PBEsol gives NiAs-type palladium monotelluride a density of states within about 0.4 eV of the Fermi level of 0.514 states/eV per atom.
HSE06 gives CaGeN (space group P4/nmm) a density of states within about 0.4 eV of the Fermi level of 0.139 states/eV per atom, a shear modulus (Hill average) of 56.47 GPa, a Young's modulus (Hill average) of 139.9 GPa, an elastic constant C11 of 128.7 GPa, an elastic constant C12 of 65.53 GPa and an elastic constant C13 of 38.55 GPa.
LDA gives Ni3Bi (space group Pm-3m, no. 221) a density of states within about 0.4 eV of the Fermi level of 0.784 states/eV per atom.
r²SCAN-L gives Zr3SiC (space group Cmcm, no. 63) a density of states within about 0.4 eV of the Fermi level of 0.616 states/eV per atom.
GAM predicts that V6PdPt (space group Pm-3, no. 200) (1/1 superlattice) has a density of states within about 0.4 eV of the Fermi level of 1.373 states/eV per atom.
HSE06 gives hcp niobium a density of states within about 0.4 eV of the Fermi level of 1.068 states/eV per atom.
HSE06 gives TiNbCo4 (space group F-43m, no. 216) (1/1 superlattice) (remark: doubtful) a density of states within about 0.4 eV of the Fermi level of 0.668 states/eV per atom, a spin polarisation near the Fermi level of -3.45 % and a largest spin moment on one atom of 1.663 μB.
PBEsol predicts that MgLa2N2 (space group I4/mmm, no. 139) has a density of states within about 0.4 eV of the Fermi level of 0.371 states/eV per atom.
TM predicts that PtMg3 (space group Pm-3m) has a density of states within about 0.4 eV of the Fermi level of 0.341 states/eV per atom.
r²SCAN-L gives HfTiNi3CuGa2 (space group P3m1, no. 156) (2/2 superlattice) a density of states within about 0.4 eV of the Fermi level of 0.537 states/eV per atom.
HSEsol predicts that TiPtSi2 (space group Cmcm, no. 63) has a density of states within about 0.4 eV of the Fermi level of 0.217 states/eV per atom.
r²SCAN gives Co4Ag2AlSn (space group P4/mmm, no. 123) (2/2 superlattice) (remark: doubtful: it relaxed to a cell whose proportions differ from the given one's by over 8%) a density of states within about 0.4 eV of the Fermi level of 0.579 states/eV per atom, a spin polarisation near the Fermi level of -39.76 %, a largest spin moment on one atom of 1.581 μB and an orbital moment of the most magnetic element of 0.081 μB.
LDA gives MoCr5AlGa (space group P-4m2, no. 115) (2/2 superlattice) a density of states within about 0.4 eV of the Fermi level of 0.658 states/eV per atom.
LAK predicts that AgSbTe (space group Pnma) has a density of states within about 0.4 eV of the Fermi level of 0.111 states/eV per atom.
r²SCAN+SOC predicts that Ta3Ti3WIr5 (space group Cmm2) (1 + 1 superlattice) has a density of states within about 0.4 eV of the Fermi level of 0.612 states/eV per atom.
BEEF-vdW gives HfSeTe (space group P-3m1, no. 164) a density of states within about 0.4 eV of the Fermi level of 0.214 states/eV per atom.